Computed values

metathesis reaction ZrCl4 + In(CH3)3 → Zr(CH3)Cl3 + In(CH3)2Cl in the gas phase by collision-limit rate theory on CCSD(T)//ωB97X-D3(BJ) (remark: not checked against measurements; no saddle was found, and the real rate may be far lower) -> log10 of the upper-bound bimolecular rate constant in cm³/(molecule·s) at 100 °C (high-pressure limit) -12.9, log10 of the upper-bound bimolecular rate constant in cm³/(molecule·s) at 200 °C (high-pressure limit) -12.0, log10 of the upper-bound bimolecular rate constant in cm³/(molecule·s) at 300 °C (high-pressure limit) -11.4, log10 of the upper-bound bimolecular rate constant in cm³/(molecule·s) at 400 °C (high-pressure limit) -11.0